First-principles data

* LiNaCl2 (I-42d): DFT (PBEsol) (remark: without LO-TO splitting) ω_max(Γ) 349 cm^-1
* tetragonal Al₂BP₂As (I-4m2, no. 119): DFT (PBEsol) polycrystalline transverse sound velocity 4.164 km/s, θD^el 526.8 K
* rhombohedral Al₂NP (R3m, no. 160): HSE06 hybrid DFT enthalpy of formation -0.8 eV per atom
* tetragonal LiIn₂PS₂ (I-4m2, no. 119): r2SCAN meta-GGA volume 24 Å3/atom
* Sn3Ge4 (R-3m): r2SCAN meta-GGA unit-cell edge length a 4.292 Å, unit-cell parameter c 73.60 Å, theoretical density 5.486 g/cm3, mean distance to the closest neighbouring atom 2.563 Å
* BeCu2GeTe4 (I-42m): rVV10 (remark: doubtful: it includes the strain energy of another functional's geometry) enthalpy of formation -0.1 eV per atom
* BaNiGa (P63/mmc): MACE-MPA-0 (machine-learned potential) volume 26 Å3/atom
* tetragonal CoNi₂Ga₃ (P4/mmm, no. 123), pressure: 2 GPa: r2SCAN meta-GGA unit-cell edge length a 2.804 Å, unit-cell parameter c 8.900 Å, theoretical density 9.147 g/cm3, mean distance to the closest neighbouring atom 2.471 Å, minimum distance from Co to its nearest neighbors 2.464 Å, longest Co–X distance (X = first-shell neighbor) 2.464 Å
* BaRh2Sb2 (I4/mmm): HISS lowest q = 0 optical phonon frequency ν_opt (minus sign if imaginary) 79.82 cm^-1
* tetragonal VRu₂Zn (P4/mmm, no. 123): DFT-LDA (remark: doubtful: it includes the strain energy of another functional's geometry) enthalpy of formation -0.2 eV per atom
* Ti3Rh (Pm-3n), on the lattice of Ti3Au: PBEsol+SOC calculated VBM–CBM gap 0.0 eV
* tetragonal Hf₃Fe₂Ni (P4/mmm, no. 123): HSE06 hybrid DFT volume 16 Å3/atom